Computed values

transition-state theory on optB88-vdW//r²SCAN+rVV10 predicts that the reaction HfCl4 → HfCl3* + Cl* at a full inhibitor layer of isopropanol (bound by iPrOH + OH* → C3H7O* + H2O; 5.0 per nm²) on amorphous HfO2 with 6.7 OH per nm² (1.19 nm² cell, gas at 10 Pa) (remark: not checked against measurements; from a constrained structure, not a true saddle; one patch of a glass that a learned potential made; with estimated vibrations) has a log k (base 10, k in s⁻¹) for the surface reaction from the adsorbed state at 250 °C of -1.8.